BaCoF6 (R-3m) by mBEEF (remark: doubtful: it includes the strain energy of another functional's geometry) → formation energy per atom -2.8 eV/atom
AsGaNa (C2/m, No. 12), shear strain of +1.12% between the [001] and [010] directions by rSCAN → strain energy per atom 0.127 meV/atom, shear stress σ_s 0.155 GPa
GaVZr (I4/mmm, No. 139), using the ZrVSn cell parameters by DFT-r2SCAN (remark: without LO-TO splitting) → highest Γ-point phonon frequency 210 1/cm
KPSr (F4̄3m, No. 216) by PBEsol on HSE06 bands + spin-orbit coupling → isotropic average of the electron mobility at T = 300 K 156.7 cm²/(V s)
Pd₂PtSn (P4/mmm, No. 123), -4.5% equibiaxial strain in (001), other strain components zero by DFT-PBEsol → lowest zone-center optical phonon frequency (negative if imaginary) 117.3 1/cm
I₂Se₂Ti (C2/m, No. 12) by HSE06+D3 (remark: without LO-TO splitting) → highest Γ-point phonon frequency 357 1/cm
Be2CuAlTe4 (I-42m), at 3 GPa by DFT-r2SCAN → volumetric change -4.577 %
AuCsMgSe₂ (P2/c, No. 13) by DFT-r2SCAN → ρ 5.626 g/cm3, average nearest-neighbour interatomic distance 2.725 Å, unit cell dimension a 8.010 Å, lattice parameter b 6.284 Å, c lattice constant 6.588 Å, angle between the a and c axes of the conventional cell 114.3 degrees
CdGeP₂ chalcopyrite, biaxially strained by -1% in the (001) plane by PBE0 (remark: without LO-TO splitting) → highest Γ-point phonon frequency 400 1/cm
ordered Ti₂Si₀.₅Sn₀.₅ (C2/m, No. 12), using the Ti₄AlSn cell parameters by WC → near-Fermi-level density of states (DOS, window half-width ≈ 0.2 eV) 0.880 states/eV per atom
As₂La₃Te (Immm, No. 71) by SevenNet-0 (machine-learned potential) (remark: without LO-TO splitting) → highest Γ-point phonon frequency 151 1/cm
Zr6PtPd (Pm-3) by EAM (force field) → bulk modulus 111 GPa